Calculated properties

Q: What does HSE06+D3(BJ) give for ordered BiSbS₁.₅Se₁.₅ (Pmc2₁, #26)?
A: The calculated direct band gap is 1.574 eV and the reciprocal of the direction-averaged inverse hole effective mass is 0.692 m₀.

Task: estimate the r2SCAN+SOC result for Ca1 La4 Y1 (P4/mmm, #123).
Answer: electronic density of states near the Fermi level (within about 0.2 eV) 1.321 states/eV per atom

Task: estimate the TASK result for Rb1 Sc1 Te2 (R3̄m, #166).
Answer: reciprocal of the direction-averaged inverse hole effective mass 0.363 m₀

Q: What does PBEsol give for Zn_Ta in Ta₂GaC MAX phase (1 in 16)?
A: The substitution energy E_sub is 2.72 eV.

Task: estimate the PBEsol result for V_Ni[0] (site 2 of 3) in Co5 Ir2 Ni3 (Cm, #8) (30-atom cell, from the pure elements).
Answer: ΔEf 1.91 eV

Q: What does r2SCAN give for Lu substituting for Y in YRhAu2 (P4/mmm) (1 in 8)?
A: The electronic density of states near the Fermi level (within about 0.4 eV) is 0.176 states/eV per atom.

Q: What does PBEsol give for a (112̄0)-oriented surface of ordered ScSe₀.₅S₀.₅ (P6₃/mmc, #194) (7.3 Å film)?
A: The electronic density of states near the Fermi level (within about 0.4 eV) is 0.706 states/eV per atom.

Task: estimate the PBEsol result for the (100) surface of InAlAsSb (Pmn21) (10.8 Å film).
Answer: surface energy 0.52 J m-2

Task: estimate the PBEsol result for Cu_Al in L21 TaCo₂Al (1 in 8).
Answer: substitution energy E_sub 1.22 eV

Task: estimate the r2SCAN result for Al2 Mo2 Ta1 W3 (Pmm2, #25).
Answer: mean atomic volume 15.6 Å³ per atom

Q: What does HISS+SOC give for a (112̄0)-oriented surface of As1 F6 In1 (R3̄, #148) (3.8 Å film)?
A: The ionization potential (IP) is 8.61 eV.

Q: What does TM give for Cr1 Hf1 N4 V1 Zr1 (Pmm2, #25)?
A: The mean atomic volume is 10.4 Å³ per atom.

Task: estimate the HSE06 result for a (100)-oriented surface of Ge1 Rh1 Ru1 Ta1 (I4̄m2, #119) (6.0 Å film).
Answer: calculated bandgap 0.00 eV

Task: estimate the r2SCAN+SOC result for a (101̄0)-oriented surface of Al1 Mg3 Pt2 Y3 (P6̄2m, #189) (19.3 Å film).
Answer: surface energy 1.27 J m-2

Q: What does PBEsol give for Bi3 Ca2 Zn2 (P1̄, #2)?
A: The electronic density of states near the Fermi level (within about 0.4 eV) is 0.188 states/eV per atom.

Task: estimate the r2SCAN result for a (101̄0)-oriented surface of Hf5 In1 (P6̄2m, #189) (4.7 Å film).
Answer: work function 3.47 eV

Task: estimate the r2SCAN result for a (110)-oriented surface of Mo6 Nb2 W1 (C2/m, #12) (8.4 Å film).
Answer: average nearest-neighbor distance ⟨dNN⟩ 2.595 angstrom, slab thickness d between the centres of the outermost atoms 7.538 angstrom and separation of the closest pair of atoms 2.466 angstrom

Task: estimate the PET-MAD-S 1.6 (machine-learned potential) result for the (110) surface of In2TeS (Pmn21) (6.3 Å film).
Answer: surface energy 0.18 J m-2

Q: What does PBEsol give for a (0001)-oriented surface of Ni3Sn-type La₃Al (P6₃/mmc, #194) (10.7 Å film)?
A: The surface energy is 0.91 J m-2.

Q: What does r2SCAN+D3(BJ)-ATM+SOC give for P_Se (site 9 of 10) in Se10 Sn2 Ta1 Ti2 (P3m1, #156) (1 in 30) (remark: doubtful: it includes the strain energy of another functional's geometry)?
A: The substitution energy E_sub is 1.71 eV.

Task: estimate the PBEsol result for Cl1 I2 Li2 Tl1 (I4̄2m, #121) (remark: doubtful).
Answer: reciprocal of the direction-averaged inverse hole effective mass 1.244 m₀

Task: estimate the r2SCAN result for Ba3 O6 Tc1 (C2/m, #12).
Answer: separation of the closest pair of atoms 1.909 angstrom

Task: estimate the PBEsol result for Pt_Au in Au1 Cu4 Sn3 (Pmm2, #25) (1 in 4).
Answer: electronic density of states near the Fermi level (within about 0.4 eV) 0.424 states/eV per atom

Task: estimate the MACE-MPA-0 (machine-learned potential) result for Si_Ge in NaCl-type ThGe (1 in 16).
Answer: substitution energy E_sub 0.31 eV